DFT results

r2SCAN gives a neutral Se-on-S antisite in AlPSSe3 (P1) (36-atom cell, from the pure elements) an E_form of 0.33 eV.

SevenNet-l3i5 (machine-learned potential) predicts that a neutral Bi vacancy (next to 6 Au and 1 Ge) in Au4GeBi2 (P21/m) (28-atom cell, from the pure elements) has an E_form of 0.52 eV.

r2SCAN predicts that a V_O (q = 0) center in La4Cu4O4SSe3 (P4mm, No. 99) (32-atom cell, μi = μi(pure element)) has an E_form of 6.60 eV.

optB86b-vdW gives a V_Te (q = 0) center in Pd7Te (palladium telluride) (Fm-3m, No. 225) (32-atom supercell, Te-rich conditions) (remark: doubtful: it includes the strain energy of another functional's geometry) an E_form of 2.11 eV.